Simulation summary

When the (10-10) surface of β-MoSi2 [P6222] (ending in Mo over 2 Si and, on the other side, ending in 2 Si over Si) is calculated with r²SCAN, the average surface formation energy is 2.43 J/m^2 and the isotropic part of the mean tensile surface stress is 2.8 N/m.

We ran HSE06 on hydrogen at an interstitial site (H_i) in rhombohedral Al3 Cs2 F12 Li1 [R-3m] and found that its ε(+/-) − Ev is 6.76 eV and its Ec − ε(+/-) is 2.86 eV.

We ran r²SCAN with HSE06 band edges on Mg on La's site in LaSeF [P63/mmc] (remark: further charges may be stable) and found that its FWHM at room temperature of the luminescence from electron capture by a centre of charge 0 is 0.41 eV.

We ran r²SCAN on the (100) face of cubic Hf1 Sn1 [P2_13] (outermost layer Hf1 Sn1, subsurface Hf1 Sn1) and found that its work function is 3.86 eV.

When a self-trapped electron in YWB4 [Pbam] is calculated with r²SCAN (remark: no self-trapped carrier was found), the energy gain of the trapped state over the delocalized state is 0.00 eV.

When Mo on Ga's site in zinc-blende GaAs [F-43m] (in the growth that favours it most) is calculated with r²SCAN with HSE06 band edges, the defect formation enthalpy with the Fermi energy at midgap is 2.28 eV.

When the (110) surface of Y2Si9B36C [Cm] (ending in SiB2 over 2 B and, on the other side, ending in B over Y) is calculated with r²SCAN, the average surface formation energy is 2.50 J/m^2 and the isotropic part of the mean tensile surface stress is 0.5 N/m.

We ran r²SCAN on the (11-20) face of hexagonal Cu1 Te2 Y3 Zr3 [P-62m] (outermost layer Zr, subsurface 2 Y) and found that its work function is 3.25 eV.

We ran r²SCAN on the (001) surface of Ca2Pd2Sb [C2/c] (ending in half a plane of Sb over Ca) and found that its surface relaxation Δz of the outer Sb atoms (relative to the slab center, outward positive) is -0.03 Å.

We ran HSE06 on a manganese-for-hafnium substitution (MnHf) in tetragonal Ba2 Hf1 O4 [I4/mmm] and found that its ε(+/0) − Ev is 0.20 eV, its Ec − ε(+/0) is 4.65 eV, its ε(0/-) − Ev is 2.04 eV, its Ec − ε(0/-) is 2.82 eV, its ε(-/2-) − Ev is 3.17 eV and its Ec − ε(-/2-) is 1.68 eV.

We ran r²SCAN with HSE06 band edges on an aluminum-for-zinc substitution (AlZn) in ilmenite-type ZnGeO3 (in the growth that favours it most) and found that its E_f(q = +1, EF = E_VBM) is -2.64 eV and its E_f(q = 0, EF = E_VBM) is 1.76 eV.

When the (001) face of orthorhombic Ag2 Hg1 Se2 Sn1 Te2 [Fmm2] (outermost layer half a plane of Ag, subsurface 2 Te) is calculated with r²SCAN+rVV10, the work function is 4.52 eV.

When the (103) face of tetragonal Ba1 Cu2 S2 [I4/mmm] (outermost layer Cu, subsurface S) is calculated with r²SCAN, the surface energy γ is 0.45 J/m^2.

We ran r²SCAN on Mg on Sc's site next to interstitial H in cubic Sc2O3 [Ia-3] and found that its metastable ε(-/2-) − Ev is 1.73 eV.

We ran HSE06 on the barium self-interstitial (Ba_i) in orthorhombic perovskite BaTiO3 (remark: By its imaginary polar vibration the perfect crystal would distort at 0 K, and these numbers are for the undistorted form) and found that its no-phonon line energy for hole trapping by the defect in charge state +1 is 3.37 eV, its relaxation energy for hole capture in charge state +1 is 1.12 eV, its average phonon energy ⟨ħω⟩ for hole trapping at a defect of charge +1 is 71 meV, its lower-bound estimate of the Huang–Rhys parameter S for hole trapping in charge state +1 is 15.8, its classical hole capture barrier (q = +1) is 1.13 eV and its Eem (radiative h⁺ capture, initial charge +1) is 2.25 eV.

We ran r²SCAN+rVV10 on the (10-14) face of rhombohedral Pb1 Sn1 Te2 [R-3m] (outermost layer Pb1 Sn1 Te2, subsurface Pb1 Sn1 Te2) and found that its surface energy γ is 0.34 J/m^2.

When a randomly mixed alloy of Ba2Mg0.5Zn0.5TeO6 [Fm-3m] is calculated with HSE06, the theoretical band gap Eg is 3.20 eV.

When a neutral Cu vacancy in CuAlSeS [I212121] (Cu-rich) is calculated with r²SCAN, the formation energy without structural relaxation is 0.62 eV.

When the (001) face of tetragonal Co1 Gd1 Si1 [P4/nmm] (outermost layer Gd, subsurface Si) is calculated with r²SCAN, the work function is 2.82 eV.

When the (010) surface of Cu2CdSnTe3Se [Cm] (ending in Cu over 2 Te, from the bulk band edges) is calculated with r²SCAN+rVV10, the ionization energy is 5.26 eV.

We ran r²SCAN on the (0001) face of C40 TaSi2 [P6_222] (outermost layer TaSi2, subsurface TaSi2) and found that its surface relaxation Δz of the outer Ta atoms (relative to the slab center, outward positive) is -0.08 Å and its surface relaxation Δz of the outer Si atoms (relative to the slab center, outward positive) is 0.10 Å.

We ran r²SCAN with HSE06 band edges on the oxygen self-interstitial (O_i) in cubic Ge1 Mg6 O8 [Fm-3m] and found that its FWHM at room temperature of the luminescence from hole capture by a centre of charge -1 is 0.97 eV.

We ran r²SCAN with HSE06 band edges on As vacancy in Ca3Cu2Zn2As4 [P-3m1] (site 2d at 1/3 2/3 0.39, in the growth that favours it most) (remark: further charges may be stable) and found that its E_f(q = +1, EF = E_VBM) is 2.13 eV, its E_f(q = 0, EF = E_VBM) is 2.34 eV and its E_f(q = -1, EF = E_VBM) is 2.74 eV.

We ran r²SCAN with HSE06 band edges on the sulfur self-interstitial (S_i) in hexagonal Ga2S3 [P6_1] and found that its ZPL (e⁻ capture at q = +1) is 2.21 eV, its structural relaxation energy after a defect of charge +1 captures an electron is 0.33 eV, its mean energy of the phonons coupled to electron capture by a center of charge +1 is 38 meV, its classical barrier for nonradiative electron capture in the +1 charge state is 2.65 eV, its peak emission energy Eem for electron capture at charge +1 (if radiative) is 1.88 eV and its FWHM at room temperature of the luminescence from electron capture by a centre of charge +1 is 0.33 eV.